First-principles data

* ScInSe2 [R3m], Sc on In's site, in the growth that favours it most: r2SCAN+rVV10 with HSE06 band edges (remark: further charges may be stable) formation energy with Fermi level at valence band top (charge +2) 2.21 eV, formation energy with Fermi level at valence band top (charge +1) 2.09 eV, formation energy with Fermi level at valence band top (charge 0) 2.18 eV